Task: estimate the r2SCAN+D3(BJ) result for Hf2TiSe4Te2 in C2/m.
Answer: a-axis lattice constant 14.68 Å, unit-cell parameter b 3.751 Å and c lattice constant 8.990 Å

Task: estimate the r²SCAN result for the point defect As_{Ge} (next to 2 Ge and 2 Sn) in ordered Sn₀.₅Ge₀.₅ in P4̄m2 (1/16 substitution).
Answer: a-axis lattice constant 4.352 Å, c lattice constant 12.28 Å, average bond length at the dopant site (4 nearest neighbors) 2.649 Å and atomic volume change ΔΩ/Ω0 0.698 %